DFT results

At the GGA-PBE level, a neutral vacant Mo site (site 1 of 2) in MoN in P6_3/mmc (32-atom cell, N-rich) (remark: doubtful: it includes the strain energy of another functional's geometry) shows a defect formation energy of -0.04 eV.

At the GGA-PBE level, a neutral Ga vacancy in Ga2AlPAs2 in I-4m2 (under +2% of biaxial strain in the (001) plane (on the ordered crystal's own axes), 30-atom cell, from the pure elements) shows a defect formation energy of 3.91 eV.

At the MACE-MPA-0 (machine-learned potential) level, a neutral vacant N site (site 4 of 8) in ordered Si0.5Ge2.5N4 in Pm (28-atom cell, from the pure elements) shows a defect formation energy of 2.00 eV.

According to MACE-MPA-0+D3(BJ) (machine-learned potential), neutral interstitial O in ordered CdS0.8Se0.2 in R3m (30-atom cell, from the pure elements) has a defect formation energy of -0.26 eV.

According to GGA-PBE, a neutral Ti self-interstitial in K2TiF6 in P-3 (27-atom cell, from the pure elements) has a defect formation energy of 1.14 eV.

According to r2SCAN meta-GGA, a neutral vacant Ga site in ordered Ga0.5Al0.5P0.5Sb0.5 in R3m (28-atom cell, from the pure elements) (remark: doubtful: it includes the strain energy of another functional's geometry) has a defect formation energy of 2.33 eV.

At the DFT-LDA level, a neutral Te antisite on the W site (site 3 of 4) in ordered WSe1.75Te0.25 in P3m1 (36-atom cell, from the pure elements) (remark: doubtful: it includes the strain energy of another functional's geometry) shows a defect formation energy of 4.13 eV.

At the GGA-PBEsol level, a neutral Na vacancy (next to 3 Br, 3 N and 3 Na) in Na2NBr in P-6m2 (32-atom cell, from the pure elements) shows a defect formation energy of 0.25 eV.

According to GGA-PBE, a neutral vacant P site in SrSnP in P4/nmm (24-atom cell, from the pure elements) (remark: doubtful: it includes the strain energy of another functional's geometry) has a defect formation energy of 0.92 eV.

At the r2SCAN meta-GGA level, a neutral vacant N site (next to 2 Nb and 4 Ti) in TiNbCN in P-1 (32-atom cell, from the pure elements) shows a defect formation energy of 2.37 eV.

According to GGA-PBEsol, a neutral vacant In site (site 1 of 5) in In5GaAs5Sb in P3m1 (48-atom cell, from the pure elements) has a defect formation energy of 2.40 eV.

According to PET-OMAD-S (machine-learned potential), a neutral H self-interstitial in cubic LuH2 (24-atom cell, H-rich) has a defect formation energy of 0.22 eV.

According to GGA-PBE, a neutral C interstitial in L12 PdAu3 in Pm-3m (32-atom cell, Pd-rich) has a defect formation energy of 2.79 eV.

At the DFT-LDA level, a neutral S antisite on the Se site (site 2 of 2) in ordered In0.75Ga0.25Se0.5S0.5 in P3m1 (32-atom cell, from the pure elements) (remark: doubtful: it includes the strain energy of another functional's geometry) shows a defect formation energy of -0.27 eV.

At the GGA-PBEsol level, a neutral vacant Co site in HfCoNiSi2 in I-4m2 (25-atom cell, from the pure elements) shows a defect formation energy of 1.16 eV.

At the GGA-PBEsol level, a neutral Y antisite on the Nb site in YNbO4 in P2/c (24-atom cell, from the pure elements) shows a defect formation energy of 3.75 eV.

According to SevenNet-0 (machine-learned potential), a neutral vacant Hf site in rutile HfO2 (24-atom cell, O-rich) has a defect formation energy of 5.92 eV.

According to MACE-MPA-0+D3(BJ) (machine-learned potential), a neutral Zr antisite on the Hf site in Hf2ZrSe6 in C2/m (27-atom cell, from the pure elements) has a defect formation energy of 0.08 eV.

According to GGA-PBEsol, a neutral Al vacancy (next to 6 Al and 4 Pt) in Pt2CuAl6 in P-3m1 (36-atom cell, from the pure elements) (remark: doubtful) has a defect formation energy of 2.62 eV.

At the PET-OMat-S (machine-learned potential) level, a neutral N self-interstitial in ordered MgSn0.5Si0.5N2 in I-4 (32-atom cell, from the pure elements) shows a defect formation energy of 3.31 eV.

At the DFT-LDA level, a neutral vacant Se site (next to 2 Bi and 1 Sb) in BiSbSeTe2 in P1 (30-atom cell, from the pure elements) shows a defect formation energy of 1.47 eV.

At the MACE-MPA-0 (machine-learned potential) level, a neutral In antisite on the Sc site in InScO3 in P6_3/mmc (30-atom cell, from the pure elements) shows a defect formation energy of 5.04 eV.

At the GGA-PBEsol level, a neutral O interstitial in SnSiO4 in C2221 (24-atom cell, from the pure elements) shows a defect formation energy of 1.49 eV.

At the DFT-LDA level, a neutral vacant N site (site 2 of 4) in InYSc2N4 in Pmm2 (32-atom cell, from the pure elements) (remark: doubtful: it includes the strain energy of another functional's geometry) shows a defect formation energy of 2.68 eV.